Computed values

- Se-Ge-As glass (33 at.% Ge and 12 at.% As, balance Se): HSE (remark: a learned potential made the glass) calculated energy gap excluding band tails 1.98 eV
- Se-Ge-Te glass (24 at.% Ge and 19.8 at.% Te, balance Se): HSE (remark: a learned potential made the glass) calculated energy gap excluding band tails 1.94 eV
- Se-Ge glass (18 at.% Ge, balance Se): HSE (remark: a learned potential made the glass) calculated energy gap excluding band tails 2.35 eV
- Te-As-S-Ga-Ge glass (24 at.% As, 22.6 at.% S, 12 at.% Ga and 11.5 at.% Ge, balance Te): HSE (remark: a learned potential made the glass) calculated energy gap excluding band tails 1.68 eV
- Se-As-Te glass (24 at.% As and 19.8 at.% Te, balance Se): r2SCAN+D3 (remark: a learned potential made the glass) calculated energy gap excluding band tails 1.41 eV
- GeSe4 glass: r2SCAN+D3 (remark: a learned potential made the glass) calculated energy gap excluding band tails 1.78 eV
- Te-Ge-As-Sb glass (32 at.% Ge, 18 at.% As and 10 at.% Sb, balance Te): HSE (remark: a learned potential made the glass) calculated energy gap excluding band tails 1.36 eV
- Te-S-As-Ga glass (25.2 at.% S, 24 at.% As and 11.5 at.% Ga, balance Te): HSE (remark: a learned potential made the glass) calculated energy gap excluding band tails 1.48 eV
- As-Se glass (49.5 at.% Se, balance As): HSE (remark: a learned potential made the glass) calculated energy gap excluding band tails 2.11 eV